Calculations on Sc10In3Sb3 (P-62m) with rMS-RPBEl yield an electronic density of states near the Fermi level (within about 0.4 eV) of 0.759 states/eV per atom.
Calculations on a (110) slab of Ca2 Mg1 Sr2 (I4/mmm) (8.8 Å film) with r²SCAN+SOC yield a surface energy σ of 0.47 J/m².
Calculations on the point defect Ga<sub>Sb</sub> in Sb1 Sr2 (I4/mmm) (1 in 10) with hybrid DFT (HSE06) (remark: doubtful) yield a calculated largest energy gap near the Fermi level of 0.349 eV and a calculated highest occupied to lowest unoccupied eigenvalue gap of 0.349 eV.
With r²SCAN+D3(BJ), we obtain for the point defect Zr<sub>Sb</sub><sup>×</sup> (4-fold site) in Pt4 Sb4 Zr3 (I-42m) (33-atom cell, from the pure elements) a defect formation energy of 1.89 eV.
Calculations on the point defect V<sub>In</sub><sup>×</sup> (site 4 of 4) in ordered InAs<sub>0.875</sub>Sb<sub>0.125</sub> (R3) (32-atom cell) with optB88-vdW yield a calculated highest occupied to lowest unoccupied eigenvalue gap of 0.000 eV.
Calculations on the point defect P<sub>i</sub><sup>×</sup> in O5 P1 Rh1 (C2/c) (28-atom cell, from the pure elements) with DFT-PBEsol yield a defect formation energy of -3.21 eV.
Calculations on a (100) slab of ordered Cd<sub>0.2</sub>Zn<sub>0.8</sub>S<sub>0.6</sub>Se<sub>0.4</sub> (I-4m2) (3.9 Å film) with hybrid DFT (HSE06) yield an ionization energy of 6.05 eV.
Calculations on Li1 Na1 Te2 Zn1 (P3m1) with MS-B86bl (remark: doubtful: it includes the strain energy of another functional's geometry) yield a heat of formation of -0.78 eV per atom.